Calculated properties

When LiCdInTeSe2 (space group P1, No. 1) is calculated with HSE, the ΔH_f is -0.85 eV per atom.
We ran r2SCAN+SOC on a neutral silver vacancy (VAg) (site 1 of 2) in silver antimony telluride (space group P-3m1, No. 164) (supercell size: 36 atoms) and found that its electronic density of states near the Fermi level (within about 0.4 eV) is 0.495 states/eV per atom.
When CaTaN2 (space group R-3m, No. 166) is calculated with r²SCAN, the a is 3.163 Å, the lattice parameter c is 16.64 Å, the ρ is 8.605 g/cm3, the nearest-neighbor distance averaged over all atoms is 2.236 Å and the minimum distance between any two atoms is 2.174 Å.
When a tantalum substitutional on tungsten (TaW) in D019 WIr3 (space group P63/mmc, No. 194) (dopant: Ta, 25%) is calculated with r²SCAN, the electronic density of states near the Fermi level (within about 0.4 eV) is 0.499 states/eV per atom.
When Cd substituting for Ta in α-Ta2C (space group P-3m1) (1 in 18) is calculated with LDA (remark: doubtful: it includes the strain energy of another functional's geometry), the substitution energy E_sub is 3.56 eV.
We ran GGA-PBEsol on Cu2CdIn2Se5 (space group Cm, No. 8) and found that its softest optical mode frequency at q = 0 (negative if unstable) is 35.80 cm-1.
We ran GGA-PBEsol on Ge7C (space group Pm) and found that its electronic density of states near the Fermi level (within about 0.4 eV) is 0.134 states/eV per atom.
We ran GGA-PBEsol on InAl3P2SbAs (space group Cm) and found that its V/N is 24.2 Å3/atom.